We ran rev-vdW-DF2 on P substituting for S in Mo1 S1 Te1 (space group P63mc) (site fraction 1/8) (remark: doubtful) and found that its substitution energy is 1.47 eV.
When Al substituting for Ga in β-GaS (space group P63/mmc) (site fraction 1/16) is calculated with r2SCAN+D3(BJ), the substitution energy is -0.53 eV.
When Ti substituting for Hf (site 2 of 3) in Hf3 N4 Ta1 (space group Pmm2) (site fraction 1/12) is calculated with r²SCAN, the substitution energy is 0.08 eV.
When Pt substituting for Ag in Ag3 Bi2 Cs1 Rb2 (space group R-3m) (site fraction 1/12) is calculated with r2SCAN+D3(BJ)-ATM, the substitution energy is 0.51 eV.
We ran HSE06 on Nb substituting for Sc in Ga1 Pt1 Sc1 (space group P-6m2) (site fraction 1/12) (remark: doubtful: the cells may differ in a second way, such as a distortion that only some of them made, so their differences needn't come from the stated change) and found that its substitution energy is 1.30 eV.
We ran LDA on W substituting for Mo in Mo2 Nb2 O11 (space group R-3m) (site fraction 1/4) (remark: doubtful: it includes the strain energy of another functional's geometry) and found that its substitution energy is -0.14 eV.
We ran r2SCAN+D3(BJ)-ATM on Cd substituting for Li in Al1 La1 Li2 O4 (space group I-42m) (site fraction 1/8) and found that its substitution energy is 4.82 eV.
When As substituting for Se in In1 Sb1 Se2 (space group R-3m) (site fraction 1/14) is calculated with LDA (remark: doubtful: it includes the strain energy of another functional's geometry), the substitution energy is 0.48 eV.
We ran BEEF-vdW on Mo substituting for Ta in Ni1 Ta2 V3 (space group R-3m) (site fraction 1/8) (remark: doubtful: it includes the strain energy of another functional's geometry) and found that its substitution energy is 0.42 eV.
When Sc substituting for Zr in La2 Mg1 O6 Zr1 (space group P21/c) (site fraction 1/4) is calculated with PET-OMat-S (machine-learned potential), the substitution energy is 1.60 eV.
We ran MS-B86bl on Ge substituting for In (next to 2 In and 10 Sr) in In3 O2 Sr7 (space group P2/m) (site fraction 1/6) (remark: doubtful: it includes the strain energy of another functional's geometry) and found that its substitution energy is 0.18 eV.
We ran r2SCAN+SOC on Al substituting for Sn (12-fold site) in Sn4 Ti6 Zr1 (space group C2/m) (site fraction 1/12) (remark: doubtful: it includes the strain energy of another functional's geometry) and found that its substitution energy is 0.59 eV.